the reaction Co(Me-amd)2(g) + 1/2 (CH3)2NNH2(g) → Co(s) + 9/2 C2H4(g) + 11/6 N2(g) + 4/3 NH3(g), Me-amd: N,N'-dimethylacetamidinate by rev-vdW-DF2 (remark: this method missed its lab check, putting depositions too far uphill) → electronic energy of reaction 1.35 eV, Gibbs free energy of reaction at 200 °C and 1 bar partial pressure of each gas -3.42 eV, Gibbs free energy of reaction at 300 °C and 1 bar partial pressure of each gas -4.31 eV, Gibbs free energy of reaction at 400 °C and 1 bar partial pressure of each gas -5.18 eV
net deposition reaction 10 Ti(CH3)Cl3(gas) + 2 SiHCl3(gas) + 4 H2(gas) = TiSi2(solid) + 9 TiCl4(gas) + 10 CH4(gas) by r2SCAN+rVV10//rev-vdW-DF2 (remark: this method missed its lab check, putting depositions too far uphill) → electronic energy of reaction -10.81 eV, Gibbs free energy of reaction at 200 °C and 1 bar partial pressure of each gas -10.40 eV, Gibbs free energy of reaction at 300 °C and 1 bar partial pressure of each gas -10.50 eV, Gibbs free energy of reaction at 400 °C and 1 bar partial pressure of each gas -10.56 eV